Simulation summary

Within r²SCAN, RbAlAsH [R3m, No. 160] is found to have a formation energy of -0.58 eV per atom. HfRuGe [P-6m2, No. 187] was studied in MS-B86bl, where its formation energy equals -0.62 eV per atom. Within vdW-DF-C09, RhSiS [P21/c, No. 14] (remark: doubtful: it includes the strain energy of another functional's geometry) is found to have a formation energy of -0.73 eV per atom. Within PBEsol, fergusonite LuNbO4 [C2/c, No. 15] is found to have a formation energy of -3.25 eV per atom. Within optB86b-vdW, VCrPt2 [P4/mmm, No. 123] (1 + 1 superlattice) is found to have a formation energy of -0.34 eV per atom. BaSrAu2P2 [Pmm2] (2 + 2 superlattice) was studied in r²SCAN, where its formation energy equals -0.95 eV per atom. Within HSE06, ZnSnGePBi [P1, No. 1] is found to have a formation energy of 0.10 eV per atom. Within PBEsol, half-Heusler TmPtSb is found to have a formation energy of -1.03 eV per atom. Within MS1, NdYGa4Sb2 [P4/mmm] (1 + 1 superlattice) (remark: doubtful: it includes the strain energy of another functional's geometry) is found to have a formation energy of -0.58 eV per atom. Within r2SCAN+rVV10, Cr3Ge [Pm-3n, No. 223] is found to have a formation energy of 0.05 eV per atom. Within SevenNet-0 (machine-learned potential), LiCuSiS3 [P1, No. 1] (2 + 2 superlattice) is found to have a formation energy of -0.75 eV per atom. MoNi3Cu2Pd2 [Pm, No. 6] (2 + 2 superlattice) was studied in PBEsol, where its formation energy equals 0.06 eV per atom.